1. silicon-I, Fe(i)-H(i) pair, charge +1, spin 1, about Cs symmetry, nucleus: Si with 4 Si at 2.34 to 2.53 Å and 1 Fe at 2.35 Å, 2.35 Å from the atom with the most spin: HSE (remark: rough, as it's sensitive to the k-mesh; the isotropic part lacks core polarization) ²⁹Si HFC A_xx (principal value of smallest magnitude) 30.4 MHz, middle principal silicon-29 HFC value by magnitude 32.1 MHz, largest-magnitude principal component of A(²⁹Si) 44.1 MHz